DFT results

Compound  Symmetry  Method  Lowest optical phonon frequency at Γ (imaginary shown as negative) [cm^-1]
ordered Ga0.875Al0.125P0.375As0.625  No. 8  PET-OMAD-S (machine-learned potential)  47.28